Calculated properties

| Formula | Space group | System | Method | Remark | WF [eV] | experiment |
|---|---|---|---|---|---|---|
| C40 NbSi2 (0001) | - | slab thickness = 4.4 Å | PBEsol | - | 4.36 | NbSi2 (P6222): work function = 4.19 eV (298 K) |
| HfTiGeSi3 (100) | C2, #5 | slab thickness = 4.3 Å | PBE | - | 4.23 | - |
| MnAs | Pnma | (001) surface, 8.9 Å film | rev-vdW-DF2 | - | 4.88 | - |
| CsCl-type LiPb (110) | - | slab thickness = 7.4 Å | PBEsol | - | 3.95 | - |
| ZrTiPt2Si2 (100) | Pmn2_1, #31 | slab thickness = 5.8 Å | LDA | - | 4.40 | - |
| AgCdSb3 | I4mm, #107 | isolated sheet, number of layers: 3 | rVV10 | doubtful | 4.80 | - |
| TiNbSi2 (010) | Immm, #71 | slab thickness = 9.1 Å | PBE | - | 3.81 | - |
| TiSnSSe3 | Cm | sheet, 3 layers | PBE+D3(BJ) | doubtful | 5.67 | - |
| CoNiSi2 (110) | Pmc2_1, #26 | slab thickness = 8.2 Å | PBEsol | - | 4.54 | - |
| InSb | - | (100) film, about 12 Å thick, with P for the outermost Sb | rev-vdW-DF2 | - | 4.97 | - |
| HfWFe2 (110) | P4/mmm, #123 | slab thickness = 4.2 Å | PBEsol | doubtful | 4.35 | - |
| marcasite-type FeSe2 (100) | Pnnm, #58 | slab thickness = 21.2 Å | SCAN | - | 4.58 | - |
| Hf3Sb2S3 (10-10) | P-62m, #189 | slab thickness = 12.5 Å | PBEsol | - | 4.41 | - |
| Ti3CN2 (001) | Immm, #71 | slab thickness = 18.0 Å | r2SCAN | - | 2.83 | - |
| hcp Y (0001) | P6_3/mmc, #194 | slab thickness = 8.4 Å | PBE | - | 3.29 | Y (hcp, P63/mmc): work function = 3.1 eV (polycrystal) |
| PtSeTe | P3m1, #156 | isolated sheet, number of layers: 3 | PBEsol | doubtful | 5.24 | - |